First-principles data

Zr6RuO (201) surface (space group P-1) by r2SCAN meta-GGA => surface energy per unit area 1.75 J/m²
Na2In2GeSe6 (space group Cc), (010) surface by r2SCAN+rVV10 => surface energy per unit area 0.44 J/m²
Cr3Si-type Nb3Sb (111) surface by DFT (PBEsol) => surface energy per unit area 2.32 J/m²
LiAu3Ga3 (11-20) surface (space group R-3) by r2SCAN meta-GGA => surface energy per unit area 0.72 J/m²
La2Pd4Zn5 (010) surface (space group Fmmm) by RPBE => surface energy per unit area 0.85 J/m²
Ni5B3 (010) surface (space group Cmcm), no spin by r2SCAN meta-GGA => surface energy per unit area 2.01 J/m²
NaAu2Si (space group Pnma), (201) surface by r2SCAN meta-GGA => surface energy per unit area 0.59 J/m²
Na3InS3 (space group C2/c), (010) surface by r2SCAN meta-GGA => surface energy per unit area 0.31 J/m²
HgGaSbTe (01-18) surface (space group R3m) by r2SCAN meta-GGA => surface energy per unit area 0.33 J/m²
Ta2V3Mn (12-32) surface (space group R-3m), no spin by r2SCAN meta-GGA => surface energy per unit area 3.46 J/m²
Na2Zn2S3 (space group P21/c), (100) surface by r2SCAN meta-GGA => surface energy per unit area 0.37 J/m²
La2IrO6 (102) surface (space group P2_12_12_1) by r2SCAN meta-GGA => surface energy per unit area 0.93 J/m²
Li2CdSb (210) surface (space group Fm-3m) by r2SCAN+rVV10 (remark: perhaps lowered by a distortion) => surface energy per unit area 0.57 J/m²
Bi3InTa4O16 (100) surface (space group P2) by r2SCAN meta-GGA (remark: may be polar) => surface energy per unit area 1.50 J/m²
Li4Ti11O24 (001) surface (space group P1) by r2SCAN meta-GGA (remark: may be polar) => surface energy per unit area 1.07 J/m²
Pd6Te (10-17) surface (space group R-3m) by r2SCAN+rVV10 => surface energy per unit area 1.50 J/m²
Mg3RhIn (041) surface (space group Cmcm) by r2SCAN meta-GGA => surface energy per unit area 1.11 J/m²
HfNiBi (001) surface (space group Pmma), no spin by r2SCAN+rVV10 => surface energy per unit area 0.23 J/m²
MgNiSi2 (100) surface (space group P2_1/m), no spin by r2SCAN meta-GGA => surface energy per unit area 1.14 J/m²
Mg4ThTi5O16 (112) surface (space group Cm) by r2SCAN meta-GGA => surface energy per unit area 0.87 J/m²
Bi10Te3 (10-14) surface (space group R-3m) by r2SCAN meta-GGA => surface energy per unit area 0.35 J/m²
Sr4Al2O6(O2) (space group P2_1/c), (100) facet by r2SCAN meta-GGA => surface energy per unit area 0.72 J/m²
Mg2Al2Te2Se3 (0001) surface (space group P-3m1) by r2SCAN+rVV10 => surface energy per unit area 0.12 J/m²
Be2Sn2AsP3 (space group C2), (111) surface by r2SCAN meta-GGA (remark: may be polar) => surface energy per unit area 0.97 J/m²
Bi4As3Te (110) surface (space group Pm) by RPBE => surface energy per unit area 0.14 J/m²
ScZnGa2 (space group P4/mmm), (111) surface by r2SCAN meta-GGA => surface energy per unit area 1.36 J/m²
ZnBeSi2N4 (230) surface (space group Pc) by r2SCAN meta-GGA (remark: may be polar) => surface energy per unit area 2.51 J/m²
Cu3AlS4 (101) surface (space group I-42m) by r2SCAN meta-GGA => surface energy per unit area 0.68 J/m²
V2InN (10-13) surface (space group P6_3/mmc) by DFT (PBEsol) => surface energy per unit area 1.73 J/m²
SrAg2Au (space group I4/mmm), (103) surface by r2SCAN meta-GGA (remark: perhaps lowered by a distortion) => surface energy per unit area 0.31 J/m²
LiZn2GaS4 (space group I-42m), (001) surface by r2SCAN+rVV10 => surface energy per unit area 0.88 J/m²
Sc8Te (space group I4/mmm), (100) surface by r2SCAN meta-GGA => surface energy per unit area 1.03 J/m²